| formula | space group | functional | net magnetic moment [μB per atom] |
|---|---|---|---|
| IrO2 | P42/mnm | r2SCAN+D3 | 0.00 |